First-principles data

the gas-phase ligand exchange RhCl3 + Si(CH3)3(N(CH3)2) → Rh(N(CH3)2)Cl2 + SiCl(CH3)3 was studied in ωB97X-D3(BJ) (remark: a ground state's spin is unsure), where its Δ‡S at 298 K and 1 bar (singlet PES, referenced to separated reactants) equals -232.7 J/(mol K) and its ZPE contribution to ΔH‡ relative to the separated reactants on the singlet surface equals 10.6 kJ mol⁻¹. Within HSE06 on r²SCAN geometries, an O atom (bonded to 1 In, 1 Ga and 2 Zn; 3.38 Å from the defect) at an O vacancy holding one H (charge -1; as H on metal; the missing O was bonded to 2 Ga and 1 Zn; nearest metals Ga at 1.6 Å, Zn at 1.7 Å, Ga at 1.9 Å, Ga at 2.9 Å and Zn at 3.4 Å) in amorphous In-Ga-Zn-O (In:Ga:Zn = 1:3:2) (remark: such values missed their lab check; a learned potential made the glass; it may ionize in a larger cell; metals trap two of the electrons, and in HSE06 such forms are almost never as stable as charge +1; the sign means little, as η is near 1) is found to have a ¹⁷O NMR quadrupolar coupling parameter C_Q of -2.99 MHz. Within HISS + one-dimensional multiphonon theory with HSE06 coupling, a Zn atom occupying a Ti lattice site in anatase (titanium(IV) oxide) (spin magnetic moments of 1 and 0 μB in charge states -1 and -2, respectively) (remark: one charge is never the lowest (negative U); other routes probably dominate; such values missed their lab check badly, and real capture can be far faster) is found to have a direct multiphonon electron capture cross-section at 300 K, charge state -1 of 2.8e-21 cm². Within HSE06, O_i near the SiO2/Si-strained Si0.75Ge0.25(001) interface (3.7 Å into the amorphous SiO2 from interface 2, bonded to 1 O + 1 Si at charge 0, bonded to 2 Si at charge -2, Fermi level at the VBM of Si0.75Ge0.25, against O2 molecules) (remark: one site in one model; not checked against measurements) is found to have a ΔEf, charge state 0 of 1.53 eV. Within binary-encounter-Bethe (BEB) theory on G0W0 levels//ωB97X-D3(BJ), gaseous GeS (name: germanium monosulfide) (remark: this method missed its lab check) is found to have a maximum total electron ionization cross section σ_max of 8.01 Å². aqueous hydrolysis of the silicon–nitrogen bond by H2O in silicon nitride modeled as the Si(NH2)3-NH2 cluster (competing associative path, not the lowest found, 6 extra explicit waters, pure water) was studied in ωB97M-V/SMD//B3LYP-D4 (remark: this method missed its lab check; ωB97M-V's Si-N barriers are far below those from measured etch rates), where its activation free energy at 25 °C (largest rise from the reactants or any earlier minimum) equals 75.3 kJ mol⁻¹. Within r²SCAN, an O atom (bonded to 4 In; 3.72 Å from the defect) at an O vacancy holding one H (charge -1; as H on metal; the missing O was bonded to 2 In, 1 Ga and 1 Zn; nearest metals Zn at 2.0 Å, Ga at 2.1 Å, In at 2.3 Å, In at 2.5 Å and In at 3.2 Å) in amorphous In-Ga-Zn-O (In:Ga:Zn = 3:1:1) (remark: not checked against measurements; a learned potential made the glass; it may ionize in a larger cell; metals trap two of the electrons, and in HSE06 such forms are almost never as stable as charge +1; without the cell's charged background, about 0.2 eV higher per unit of positive charge; with the core hole its sign may differ) is found to have an O 1s XPS binding energy shift (initial-state approximation) referenced to the mean of all O sites in the defect-free film of -0.37 eV and a change in the atom's initial-state O 1s binding energy on introducing the defect of -0.04 eV. Within r²SCAN-D4//ωB97X-D3(BJ), the gas-phase ligand exchange Ti(N(CH3)2)4 + SiH2I2 → Ti(N(CH3)2)3I + SiH2IN(CH3)2 (remark: not checked against measurements) is found to have a ΔH of reaction at 298 K of -98.7 kJ mol⁻¹. Within HSE06, an Os atom occupying a Zr lattice site in m-zirconium(IV) oxide (charge -3, spin 1/2, about C1 symmetry, nucleus: O with 1 Os at 1.97 Å and 2 Zr at 2.00 to 2.12 Å, 1.97 Å from the atom with the most spin) (remark: this charge is never the stable one) is found to have a principal component of A(¹⁷O) with the smallest absolute value of 6.29 MHz, an oxygen-17 hyperfine interaction tensor eigenvalue with the middle absolute value of 8.73 MHz, a ¹⁷O principal hyperfine coupling constant (largest in magnitude) of -22.6 MHz and a core contribution to the ¹⁷O Fermi contact term of 7.18 MHz. a Ga dangling bond (backed by two As and one O) with added SH near the interface of Al2O3 on cation-terminated In0.5Ga0.5As(001) (0.3 Å inside In0.5Ga0.5As from interface 2, where its bottom cation-terminated (001) surface meets Al2O3) was studied in r²SCAN (remark: one site in one model; the site was built around H, so may be tight; a lower structure may be missing; the passivant also bonds to other atoms; not checked against measurements), where its binding energy with respect to a gas-phase SH radical, positive when bound, with charge q = 0 before and after equals 3.06 eV, its SH binding energy (positive = bound), free-radical reference, Fermi level at the top of the In0.5Ga0.5As valence band equals 2.19 eV, its binding energy relative to an isolated SH radical (positive if bound), EF at the middle of the In0.5Ga0.5As gap equals 2.29 eV and its SH dissociation energy to the free SH radical, Fermi level at the conduction-band edge of In0.5Ga0.5As equals 2.38 eV. Within r²SCAN, an As vacancy near the interface of pseudomorphic Al0.25Ga0.75As on GaAs(001) (in GaAs, 0.7 Å from interface 1, bonded to 4 Ga atoms) (remark: one site in one model; the defect moves or rebonds away from this site; not converged with the cell's size; the same calculation in HSE06 missed its lab check) is found to have an effective correlation energy U_eff at charge state -1 of 0.36 eV and an effective correlation energy U_eff at charge state -2 of -0.25 eV. The ligand transfer F* + HBr → Br* + HF, which hands Br to a top In atom (originally bonded to 6 F) on (01-12) InF3 surface (A = 1.17 nm² per surface cell) was studied in rev-vdW-DF2//r²SCAN+rVV10 (remark: r2SCAN+rVV10 missed its lab check on barriers; a more strongly bound state lies off this path), where its overall activation barrier including product desorption (maximum energy increase from any state to a subsequent one) equals 0.53 eV. A Cd atom occupying a Ge lattice site in rutile germanium(IV) oxide (charge 0, spin 1, about D2h symmetry, nucleus: Cd with 6 O at 2.04 to 2.06 Å, part of the defect and with the most spin) was studied in HSE06 (remark: the isotropic part lacks core polarization), where its Fermi contact coupling constant of ¹¹¹Cd equals 429 MHz and its b(¹¹¹Cd) [A∥ = a + 2b] equals 10.5 MHz. gaseous IrO2(OH)2 (name: dihydroxodioxoiridium) was studied in G0W0@ωB97X-D3(BJ)//ωB97X-D3(BJ) (remark: not checked against measurements), where its electron binding energy of occupied level 19, numbered downward from the highest with degenerate levels taken together equals 31.3 eV and its electron binding energy of occupied level 20, numbered downward from the highest with degenerate levels taken together equals 32.0 eV. Vacancy-mediated migration of Y in tetragonal CNTi2 in I41/amd (ordered-alloy cell, substitutional defect at Ti as a complex with a Ti monovacancy) was studied in r²SCAN (remark: not checked against measurements), where its impurity–vacancy binding energy (positive if attractive) equals 0.14 eV. Within HSE06, a defect pair of a Ca atom occupying an Al lattice site and Cu in an interstitial position in alpha-aluminum(III) oxide (lowest-energy configuration for each charge state) (remark: the supercell may bias an open shell's anisotropy; not checked against measurements) is found to have a Fermi level above EV at which the stable charge state changes between +2 and +1, for a hydrostatic volume change of -1.5% of 1.139 eV, a Fermi level above EV at which the stable charge state changes between +2 and +1, for a hydrostatic volume change of +1.5% of 1.214 eV, a (+2/+1) charge transition level above the VBM at -2% biaxial strain in the (001) plane of 1.085 eV, a (+2/+1) charge transition level above the VBM at +2% biaxial strain in the (001) plane of 1.051 eV, an ε(+2/+1) − E_VBM for the lowest-energy orientation under [100] uniaxial stress at -1% strain of 1.156 eV and an ε(+2/+1) − E_VBM for the lowest-energy orientation under [100] uniaxial stress at +1% strain of 1.156 eV. Ba-substituted polar orthorhombic Hf0.5Zr0.5O2 with Ba on 3.12% of cation sites and 1.56% of the O sites vacant to compensate it (epitaxially strained to the (001) plane of the polar phase at +1% biaxial strain, in its own lowest-energy orientation, single Zr16Hf15BaO63 SQS) was studied in r²SCAN+rVV10, where its average AIM (Bader) charge of Ba equals 1.53 e, its average AIM (Bader) charge of Hf equals 2.73 e, its average AIM (Bader) charge of Zr equals 2.68 e and its average AIM (Bader) charge of O equals -1.35 e. Within PBEsol, wurtzite-type AlN with gallium substituted on 12.5% and gadolinium on 12.5% of the cation sites (zero pressure, single Al36Ga6Gd6N48 SQS realization, uniform (no nucleation or domain walls) switching through the layered hexagonal structure) (remark: the same calculation in r2SCAN+rVV10 missed its lab check; real films switch at far lower fields) is found to have a forward intrinsic coercive field (maximum-slope estimate from the switching path) of 26.3 MV/cm and a backward intrinsic coercive field (maximum-slope estimate from the switching path) of 26.7 MV/cm. Within r²SCAN+rVV10, the etch step (*C)3Si(OH) + H2O(g) → (*C)2Si(OH)2 + *CH (H2O breaking the Si-C back bond) on H-terminated 4H-SiC(0001) (one H per surface Si atom) (0.98 nm² slab model) (remark: on the hexagonally stacked one of this polytype's two terraces; charges from the smooth valence density) is found to have an overall Bader (AIM) charge on the atoms of gas-phase origin at the TS geometry of -0.23 e and a total Bader charge of the gas-derived atoms in the adsorbed product state of -0.89 e. the first intermediate in the aqueous oxidation of the Al-As bond of AlCl2(H2O)-AsH2 (a cluster model of AlAs) by H2O2 (3 further explicit waters, etchant at 1 mol/L, multistep oxidation; at this point: with the bond whole and no new group other than water on the metal) was studied in B3LYP-D4/C-PCM, where its Al(central)–As(leaving) bond length equals 2.806 Å. An ordered monolayer of the thiol C11H24S (R-SH → RS* + H*, R = undecyl, H* on a surface anion) on bare AlN(10-10) surface (grafting density 2.59 molecules/nm², 2 per simulation cell) was studied in optB88-vdW on rev-vdW-DF2 geometries (remark: not checked against measurements), where its ΔE_rxn per molecule (vs uncoated surface + gas, negative if favourable) equals -4.23 eV. the reaction SiClF3* → SiClF2* + F* on Si-terminated ZrSi2(021) (axes c < a < b) was studied in harmonic transition-state theory on r²SCAN+rVV10//rev-vdW-DF2 (remark: the same calculation in rev-vdW-DF2 missed its lab check on barriers; the saddle is mainly another motion than the bond's breaking), where its base-10 logarithm of the forward reaction rate constant in s⁻¹ at 200 °C equals 8.0, its base-10 logarithm of the forward reaction rate constant in s⁻¹ at 300 °C equals 8.7, its base-10 logarithm of the forward reaction rate constant in s⁻¹ at 400 °C equals 9.2, its log10 of the backward rate constant in site⁻¹ s⁻¹ at 300 °C and unit coverages equals 0.9 and its base-10 logarithm of the reactive sticking coefficient at 300 °C equals -4.8. Within r²SCAN on HSE06 geometries, a defect pair of an Al atom occupying a Si lattice site and a N atom occupying an O lattice site in hafnon (hafnium(IV) silicate) (charge +3, spin 1/2, about C1 symmetry, nucleus: O with 1 Si at 1.63 Å and 2 Hf at 2.11 to 2.33 Å, 2.85 Å from the atom with the most spin) is found to have a ¹⁷O quadrupolar coupling constant CQ of -2.86 MHz and a net spin within the atom's Voronoi cell of 0.011 electrons. cation-codoped polar orthorhombic HfO2 containing La (9.38% of cation sites) and V (9.38% of cation sites) (no applied stress, Hf26La3V3O64 quasirandom supercell (one configuration), homogeneous reversal via polar-spacer layer interchange) was studied in PBEsol (remark: the same calculation in r2SCAN+rVV10 missed its lab check; the polar phase is strongly distorted; real films switch at far lower fields), where its forward intrinsic coercive field (maximum-slope estimate from the switching path) equals 8.6 MV/cm and its backward intrinsic coercive field (maximum-slope estimate from the switching path) equals 6.3 MV/cm.